DFT results

1. wurtzite-type GaN, single-domain (0001) epitaxial film, +3% in-plane biaxial strain: r²SCAN+rVV10 (remark: not checked against measurements) piezoelectric constant e33 1.14 C/m², piezoelectric constant e31 -0.16 C/m², piezoelectric constant e15 -0.15 C/m², piezoelectric constant e31,f of a clamped film -0.44 C/m²
2. wurtzite GaN with Li on 4.17% of the cation sites and Si on 8.33% of the cation sites, stress-free, one quasi-random Ga42Si4Li2N48 cell, single domain: DFT (LDA) (remark: not checked against measurements) piezoelectric constant e33 0.83 C/m², piezoelectric constant e31 -0.45 C/m², piezoelectric constant e15 -0.32 C/m², piezoelectric constant e31,f of a clamped film -0.65 C/m²
3. ZrO₂:Y (Pca2₁, 6.25% cation-site substitution, 1.56% of O sites vacant for charge balance), one Zr₃₀Y₂O₆₃ quasi-random supercell as a single-domain (111) film, equibiaxial strain of -3%, Voigt axes set with 1 on the long axis and 3 on the polarization vector counted from the fluorite structure: r²SCAN+rVV10 (remark: not checked against measurements) piezoelectric constant e33 -2.88 C/m², piezoelectric constant e31 -0.29 C/m², piezoelectric constant e32 -2.53 C/m², piezoelectric constant e15 0.05 C/m², piezoelectric constant e24 0.92 C/m²
4. tin-doped Hf₀.₅Zr₀.₅O₂ in the polar Pca2_1 phase, Sn on 6.25% of cation sites, one Hf₁₅Zr₁₅Sn₂O₆₄ quasi-random supercell as a single-domain (001) film, equibiaxial strain of -2%, Voigt axes set with 1 on the long axis and 3 on the polarization vector counted from the fluorite structure: DFT (LDA) (remark: not checked against measurements) piezoelectric constant e33 -1.13 C/m², piezoelectric constant e31 -0.87 C/m², piezoelectric constant e32 -1.62 C/m², piezoelectric constant e15 -0.04 C/m², piezoelectric constant e24 0.81 C/m²